Calculations on the (1 1 0) face of Mn₂TaHf [P4/mmm] (6.5 Å thick) with DFT-r2SCAN yield a DOS near E_F (about ±0.2 eV) of 0.764 states/eV per atom, a degree of spin polarisation around E_F of -47.32 % and a maximum atom-resolved spin moment of 2.772 μB. Calculations on Mg(In) in InCu₄ [C2/c] (on 1 of 6 sublattice sites) with DFT-r2SCAN yield a ΔE_sub of -0.12 eV. Calculations on VGaO2 [R-3m] with r2SCAN+rVV10 yield an average volume per atom of 10.7 Å3/atom. With BEEF-vdW, we obtain for Mg(Ir)⁰ in InIr₂Mg [P4/mmm] (32-atom host supercell) a DOS near E_F (about ±0.4 eV) of 0.301 states/eV per atom. Calculations on the (1 0 0) face of Y₂CaAs₂ [P4/mbm] (7.8 Å thick) with r2SCAN+D3(BJ) yield a surface energy γ of 1.59 J/m^2. With r2SCAN+D3(BJ)-ATM, we obtain for AlGa₇Se₇S [P3m1] a theoretical max. energy gap near E_F of 1.393 eV and a theoretical occupied-unoccupied gap of 1.393 eV. Calculations on the (1 0 0) face of Ga₂In₃PSb₄ [Imm2] (4.4 Å thick) with DFT-PBEsol yield a surface energy γ of 0.40 J/m^2. With PET-OMAD-S (machine-learned potential), we obtain for BiIn₂Hg₄Sr₂Sb [Cm] an average volume per atom of 27.8 Å3/atom.